First-principles data

AgCuTiTe3 in C2/m was studied in r²SCAN+rVV10, where its VB1–VB2 splitting equals 0.00 eV. Within r²SCAN+rVV10, C12H12O4 in C2/m, monoclinic is found to have a VB1–VB2 splitting of 0.14 eV. Within r²SCAN, Tl2PaF7 in C2/c, monoclinic is found to have a VB1–VB2 splitting of 0.00 eV. Mg2ZnN2 in C2/m, monoclinic was studied in r²SCAN, where its VB1–VB2 splitting equals 0.61 eV. Within r²SCAN, La3O4At in P4/mmm, tetragonal is found to have a VB1–VB2 splitting of 0.02 eV. KIF6 in R-3 was studied in r²SCAN, where its VB1–VB2 splitting equals 2.35 eV. PbZrO3 in P21/c was studied in r²SCAN, where its VB1–VB2 splitting equals 0.00 eV. Ac(OH)2Br in P21/m was studied in r²SCAN, where its VB1–VB2 splitting equals 0.00 eV. Within r²SCAN+rVV10, C6H13O3P in P2_1/m, monoclinic is found to have a VB1–VB2 splitting of 0.02 eV. Within r²SCAN, ZnSiAsP in I2_12_12_1, orthorhombic is found to have a VB1–VB2 splitting of 0.03 eV. Rb6SnBr8 in R-3, rhombohedral was studied in r²SCAN+rVV10, where its VB1–VB2 splitting equals 0.78 eV. NaSc2PaO6 in R3 was studied in r²SCAN, where its VB1–VB2 splitting equals 0.17 eV. Within r²SCAN, Cs2BaOsO6 in Fm-3m, cubic is found to have a VB1–VB2 splitting of 0.00 eV. Within r²SCAN+rVV10, C17H13NO3 in P-1 is found to have a VB1–VB2 splitting of 0.05 eV. Within r²SCAN+rVV10, RbC6HO4Cl2·2H2O in P2_1/c, monoclinic is found to have a VB1–VB2 splitting of 0.00 eV. Within r²SCAN+rVV10, Sr(SH)2·2H2O in C2/m, monoclinic is found to have a VB1–VB2 splitting of 0.12 eV.